First-principles data

α-Al₂O₃, Hf substituting for Al, μ_tot(q = +1) = 0 μB, μ_tot(q = 0) = 1 μB | HSE06 + one-dimensional multiphonon theory (remark: from an extrapolated curve; such values missed their lab check badly, and real capture can be far faster) | electron trapping cross-section at 300 K, direct multiphonon mechanism, trap charge +1 before capture: 4.9e-14 cm² | electron trapping cross-section at 150 K, direct multiphonon mechanism, trap charge +1 before capture: 9.8e-14 cm² | electron trapping cross-section at 450 K, direct multiphonon mechanism, trap charge +1 before capture: 3.2e-14 cm² | electron capture coefficient Cn at 300 K by direct multiphonon capture, initial charge state +1: 9.2e-07 cm³/s | activation energy of the electron capture cross-section near 300 K, charge state +1: -0.03 eV
low-density amorphous InGaZnO₄ (5.53 g/cm³), O atom (bonded to 2 Ga and 1 Zn; 2.57 Å from the defect) at interstitial H (charge -1; as H on metal; nearest metals Zn at 1.6 Å, Ga at 2.0 Å, Zn at 3.0 Å, Zn at 3.1 Å and In at 3.2 Å) | HSE06 on r2SCAN geometries (remark: such values missed their lab check; a learned potential made the glass; usually not the lowest form at this charge) | ¹⁷O C_Q: 5.87 MHz
elementary step CH₃* + * → CH₂* + H* on Ir(211) | rev-vdW-DF2 | length of the breaking C-H bond in the transition state: 1.57 Å | TS imaginary mode frequency with a frozen slab (absolute value): 769 cm^-1 | net atomic Bader charges summed over the adsorbate in the transition state: -0.16 e | ΔZPE‡ (forward): -0.09 eV
gas-phase reaction CH3CH(CH3)NH2 → CH3CHCH2 + NH3 | RPBE//PBE0-D3(BJ) (remark: not checked against measurements) | 298 K enthalpy of reaction: 33.7 kJ/mol
Ru(PF₃)₄(a) → Ru(PF₃)₃(a) + PF₃(a) on the (110) face of CsCl-prototype RuSi terminated by both Ru and Si | optB88-vdW//rev-vdW-DF2 (remark: this method puts whole depositions too far uphill) | reaction energy at infinite separation of the adsorbed species: -1.53 eV
pristine ruthenium (0001) substrate, surface Ru atom (bonded to 9 Ru, and to 2 C of the adsorbate; 0.1 Å above the adsorbate-free surface's top heavy atom) beside the adsorbed product of the step Cu(acac)2 → Cu(acac)* + acac*, 0.99 nm⁻² coverage | PBEsol ΔSCF on r2SCAN+rVV10 geometries (remark: its lab check passed, but had no case like this; the product may have lower forms) | EB(Ru 3d5/2) (EF = 0, calibrated to one experimental line): 279.74 eV | ΔEB(Ru 3d5/2) relative to the substrate line: -0.25 eV
CH₃CH* + O* → CH₂CH* + OH* step on the (110) surface of Mo | RPBE//rev-vdW-DF2 (remark: not checked against measurements) | reaction energy at infinite separation of the adsorbed species: 0.55 eV
dissociative ionization of gaseous AlH₂(SiH₃) to AlH₂⁺ + SiH₃ + 2e⁻ by electron impact | PBE0-D3(BJ)//ωB97X-D3(BJ) (remark: not checked against measurements) | thermochemical threshold at 0 K: 10.08 eV
zincblende InP, Au substituting for In, neutral defect with 2 unpaired electrons, concentration 1 × 10²⁰ cm⁻³ | HSE06 (partly with r2SCAN force constants) + T-matrix and Boltzmann transport (remark: the same calculation in r2SCAN missed its lab check; leaves out scattering by the defect's spin or reorientation; from a small supercell, whose images affect the defect strongly) | average mass-only phonon-defect scattering rate at 0.5 THz: 0.026 ns⁻¹ | average mass-only phonon-defect scattering rate at 1 THz: 0.75 ns⁻¹ | average mass-only phonon-defect scattering rate at 1.5 THz: 17 ns⁻¹ | average mass-only phonon-defect scattering rate at 2 THz: 29 ns⁻¹ | average mass-only phonon-defect scattering rate at 3 THz: 14 ns⁻¹
diamond cubic Si in Fd-3m, Re on Si's site, net spin 1 μB at charge 0 and 0 μB at charge -1 | DFT-r2SCAN (remark: such barriers missed their lab check, and real ones can be far lower) | height of the crossing point above the initial-state minimum in the configuration coordinate diagram, electron capture at q = 0: 1.40 eV | Eb (Marcus), electron capture, q = 0: 1.50 eV | Marcus activation energy for hole capture by the defect in charge state -1: 0.15 eV
pristine tungsten (110) substrate, Ru atom (bonded to 6 C, and to 3 W of the surface) of intact adsorbed RuCp2, 0.88 nm⁻² coverage | PBEsol ΔSCF on r2SCAN+rVV10 geometries (remark: not checked against measurements; partly dissociated, with a bond stretched by over 18%; less sure for a transition metal in a compound) | core-level Ru 3d5/2 binding-energy shift (relative to Ru bonded to 10 C in gaseous RuCp2, after adding the adsorbate-free surface's work function): -0.85 eV
clean (100)-oriented TiN surface, adsorbed product of the step MoF6 → MoF5* + F*, 0.86 nm⁻² coverage | r2SCAN on r2SCAN+rVV10 geometries (remark: the program warned about the relaxation's electronic state; may be in another magnetic state; the product may have lower forms) | work function with the adsorbate present: 4.98 eV
Sc-doped polar orthorhombic HfO₂ (Pca2₁) with Sc on 6.25% of cation sites and charge-compensating vacancies on 1.56% of O sites, (001) thin film, -3% epitaxial strain, one Hf₃₀Sc₂O₆₃ SQS supercell, lowest unconstrained path found for ferroelectric switching of 32 f.u. | DFT (LDA) (remark: not checked against measurements; the path passes a structure below both polar states) | switching barrier Eb: 27.6 meV per formula unit
4H-SiC in P63mc, P on C's site next to interstitial C, 4H polytype, charge +1, on the C site with 4 Si at 1.89 Å, atom: P with 1 C at 1.87 Å and 4 Si at 2.14 to 2.28 Å, part of the defect | PBEsol ΔSCF on r2SCAN geometries (remark: such values missed their lab check, which had only other elements) | ΔEB(P 2p) relative to P_Si (q = +1): -2.14 eV
gaseous RuH2(PF3)3, name: dihydridotris(trifluorophosphine)ruthenium | binary-encounter-Bethe (BEB) theory on Hartree-Fock orbitals with an ωB97M-V threshold (remark: not checked against measurements; Hartree-Fock's electronic state may differ from DFT's) | ionization rate constant Kiz for Maxwellian electrons at Te = 2 eV: 2e-16 m³/s | ionization rate constant Kiz for Maxwellian electrons at Te = 3 eV: 1.8e-15 m³/s | ionization rate constant Kiz for Maxwellian electrons at Te = 5 eV: 1.4e-14 m³/s | ionization rate constant Kiz for Maxwellian electrons at Te = 10 eV: 9.3e-14 m³/s
H atom transfer from adsorbed CHOH to the Si-terminated (112) surface of tetragonal WSi₂, leaving HCO* | optB88-vdW//rev-vdW-DF2 (remark: not checked against measurements; the surface itself rearranges) | reaction energy at infinite separation of the adsorbed species: -0.74 eV
the aqueous oxidation of the Si-Si bond of Si(OH)3-SiH3 (a cluster model of silicon) by HO2⁻, 1 further explicit water, etchant at 1 mol/L, multistep oxidation | DLPNO-CCSD(T)/CBS//B3LYP-D4 plus ωB97M-V/SMD solvation (remark: this method missed its lab check; the change with temperature is unreliable; with so few waters the separated reactants lie too high, so the etchant seems too reactive) | common logarithm of the transition-state theory (TST) rate per bond per second in 1 molar etchant at 80 °C: 9.5
an isolated pair of neutral Ba and W atoms, lowest electronic state found, head-on collision, by centre-of-mass energy | scalar-relativistic MP2 (remark: not checked against measurements) | minimum approach distance at an energy of 300 eV: 1.013 Å
Sn₄Pd in No. 68, structure optimized with r2SCAN, axes chosen so that b > a > c | r2SCAN + SOC + Boltzmann transport with a constant mean free path (remark: not checked against measurements) | transverse ordinary magnetoresistance Δρ/ρ0 (three-axis mean, B × mean free path = 100 T·nm): 5.5 % | transverse ordinary magnetoresistance Δρ/ρ0 (three-axis mean, B × mean free path = 1000 T·nm): 140 % | orbital Δρ/ρ (B ∥ I, three-axis average, Bℓ = 100 T nm): 2.1 % | orbital Δρ/ρ (B ∥ I, three-axis average, Bℓ = 1000 T nm): 29 %
AlN(10-10)-supported Pt_3 cluster (bare support), lowest-energy 3D or upright configuration | r2SCAN+rVV10 | closest Pt···Pt contact within the cluster: 2.42 Å | shortest distance to a surface N atom: 2.07 Å | net Bader charge of the cluster: -0.85 e | net Hirshfeld spin moment of the cluster: 1.7 μB | binding energy of the cluster to the surface, relative to the free cluster in the same frozen geometry (positive if bound): 7.30 eV
gas-phase dissociation Fe(acac)2⁺ → Fe(acac) + acac⁺ (rearranged), acac: acetylacetonato | ωB97M-V//ωB97X-D3(BJ) (remark: not checked against measurements; a ground state's spin is unsure) | energy of dissociation at 0 K: 6.34 eV
gaseous SI, name: sulfur monoiodide | binary-encounter-Bethe (BEB) theory on Hartree-Fock orbitals with an ωB97M-V threshold (remark: not checked against measurements) | electron-impact total ionization cross section (TICS) at 10 eV: 0.146 Å² | electron-impact total ionization cross section (TICS) at 12 eV: 0.805 Å² | electron-impact total ionization cross section (TICS) at 15 eV: 2.31 Å² | electron-impact total ionization cross section (TICS) at 20 eV: 4.56 Å² | electron-impact total ionization cross section (TICS) at 30 eV: 7.07 Å² | electron-impact total ionization cross section (TICS) at 50 eV: 8.59 Å²
gaseous PHCl2, name: dichlorophosphine | CCSD(T)//ωB97X-D3(BJ) | IP_vert: 10.26 eV
CoSi₂ in No. 225, phosphorus atoms randomly occupying silicon lattice sites, concentration 18% on the silicon sublattice, 12.1 per 100 sites overall | DFT-PBEsol | root mean square deviation (RMSD) of atomic positions from the lattice sites: 0.06 Å | largest principal strain against the perfect crystal at equal volume (in any cell, uncertain by up to 2 points): 0.3 %
single Ni adatom on a free-standing pristine GaSe monolayer | RPBE on r2SCAN+rVV10 geometries (remark: not checked against measurements; a trap on the path costs more to leave) | ΔE‡ for passage through the sheet, relative to the landing site: 0.61 eV
wurtzite AlN with Sc on 41.7% of the cation sites, (0001) film at -1% biaxial strain, one quasi-random Al28Sc20N48 cell, lowest unconstrained path found for polarization reversal in 48 formula units | DFT-PBEsol (remark: not checked against measurements) | switching barrier Eb: 58.6 meV per formula unit
B2 AuLu in No. 221 | RPBE | cell length a: 3.571 Å [lab value: a = 3.495 Å (CsCl type, 298 K)]
gaseous HfEt(NMe2)2⁺, singlet, rearranged, cation of: bis(dimethylamido)(ethyl)hafnium | ωB97X-D3(BJ) | zero-point energy correction: 6.225 eV
amorphous In-Ga-Zn oxide (In:Ga:Zn = 1:2:1), In atom (neighbours O at 2.09, 2.15, 2.55 and 2.64 Å; nearest metal In at 3.14 Å; 2.6 Å from the defect) with the most spin in its sphere at an O vacancy holding one H (charge 0; as H on metal; the missing O was bonded to 1 In and 2 Zn; nearest metals Zn at 1.8 Å, Zn at 1.8 Å, In at 2.6 Å, Ga at 3.3 Å and Ga at 3.7 Å) | DFT-r2SCAN (remark: not checked against measurements; a learned potential made the glass; this method's Ga and In couplings were 30 to 70% too small in two measured radicals; the isotropic part lacks core polarization; this form is never the stable one in HSE06) | ¹¹⁵In hyperfine tensor average (Axx + Ayy + Azz)/3: 8107 MHz | ¹¹⁵In HFCC (smallest-magnitude principal component): 8035 MHz | middle eigenvalue of the In-115 hyperfine matrix (ordered by magnitude): 8041 MHz | largest-magnitude principal value of the ¹¹⁵In hyperfine tensor: 8246 MHz
wurtzite GaN in P63mc, Ge on N's site, net spin 1 μB at charge 0 and 0 μB at charge -1 | HSE06 + one-dimensional multiphonon theory (remark: from an extrapolated curve; other routes probably dominate; such values missed their lab check badly, and real capture can be far faster) | direct MPE hole capture cross section at 300 K (initial charge -1): 1.7e-20 cm² | direct MPE hole capture cross section at 150 K (initial charge -1): 5.9e-21 cm² | direct MPE hole capture cross section at 450 K (initial charge -1): 8.3e-20 cm² | direct multiphonon hole capture coefficient at 300 K for the defect in charge state -1: 1.7e-13 cm³/s | thermal activation energy of σp near 300 K, hole capture by the defect in charge state -1: 0.08 eV
gaseous MoHCl3(thf)2, thf: tetrahydrofuran | ωB97M-V//PBE0-D3(BJ) | ΔE(BS singlet − triplet): 42.7 kJ/mol
a shorted capacitor of wurtzite Al0.67Sc0.33N (0001) between Al-ended IrAl(001) electrodes, 8 cation planes thick, ordered alloy with zigzag chains of the rarer cation, CsCl-type IrAl strained to fit the film, abrupt single-domain model, planes counted from the interface that the polarization points away from | r2SCAN+rVV10 (remark: not checked against measurements; the electrode is strained by up to 5.7%) | average atoms-in-molecules (AIM) charge per cation in cation layer 1: 2.20 e | average atoms-in-molecules (AIM) charge per cation in cation layer 2: 2.22 e | average atoms-in-molecules (AIM) charge per cation in cation layer 3: 2.23 e | average atoms-in-molecules (AIM) charge per cation in cation layer 4: 2.23 e | average atoms-in-molecules (AIM) charge per cation in cation layer 5: 2.23 e | average atoms-in-molecules (AIM) charge per cation in cation layer 6: 2.22 e